Computed values

Calculations on MgAlScCd (I4/mmm) with r2SCAN (remark: doubtful: the cell and its end members may not have kept one structure) yield an energy of mixing ΔE_mix (reference states: Mg2ScCd and Al2ScCd, both in space group I4/mmm) of 33.08 meV atom⁻¹.
With LAK, we obtain for MgAl3Sc2Cd2 (Immm) (remark: doubtful: it includes the strain energy of another functional's geometry) an energy of mixing ΔE_mix (reference states: Mg2ScCd and Al2ScCd, both in space group I4/mmm) of 18.39 meV atom⁻¹.
Calculations on Mg3AlSc2Cd2 (Immm) with PBEsol (remark: doubtful: the cell and its end members may not have kept one structure) yield an energy of mixing ΔE_mix (reference states: Mg2ScCd and Al2ScCd, both in space group I4/mmm) of -25.30 meV atom⁻¹.